Simulation summary

1. trigonal Ga₅AlN₄As₂ in P3m1, #156: r²SCAN formation energy per atom -0.08 eV per atom
2. tetragonal SrTi₂Pt₂ in I4/mmm, #139: PET-OMat-S (machine-learned potential) formation energy per atom -0.77 eV per atom